DFT results

According to r²SCAN, the (100) surface of MgTaRh2 (I4/mmm) (4.2 Å film) has a calculated band gap of 0.0 eV.

At the vdW-DF3-opt1 level, PbSiGe6 (I-4) (remark: doubtful: it includes the strain energy of another functional's geometry) shows an energy of mixing from SiGe3 and PbGe3 in the I-42d structure of 24.42 meV/atom.

According to HSE06, barium palladium zinc antimonide (BaPdZnSb2) (P4/nmm) (remark: doubtful: it includes the strain energy of another functional's geometry) has a formation energy of -0.8 eV/atom.

At the mBEEF level, Sr2TeH2 (1 0 0) (I4/mmm) (film thickness 6.2 Å) shows a work function of 3.4 eV.